Computed values

Crystal; Symmetry; System; Functional; Remark; Result
Ag2ZnSiTe4; I-4; vacancy on the Ag sublattice, 2a (0, 0, 0); DD-RSH-CAM; -; "(-/0) thermodynamic transition level above the valence band edge 0.04 eV; (-/0) thermodynamic transition level below the conduction band edge 1.77 eV"
tausonite (strontium titanium oxide); -; vacancy on the Ti sublattice, growth conditions giving the lowest defect formation energy; r²SCAN with HSE06 band edges; The perfect crystal gains by a distortion that a defect or a carrier set off in another calculation, so it is probably unstable at 0 K, and these numbers are for the undistorted form; defect formation enthalpy with the Fermi energy at midgap 2.93 eV
2H-molybdenum(IV) sulfide; P6_3/mmc; interstitial Si; r²SCAN+rVV10 with HSE06 band edges; -; "number of unpaired electrons in the +2 charge state 0.00; number of unpaired electrons in the +1 charge state 1; number of unpaired electrons in the 0 charge state 0.00; number of unpaired electrons in the -2 charge state 0.00"
delafossite CuScO2; R-3m; Cl on O's site, in the growth that favours it most; r²SCAN with HSE06 band edges; further charges may be stable; defect formation enthalpy with the Fermi energy at midgap 2.78 eV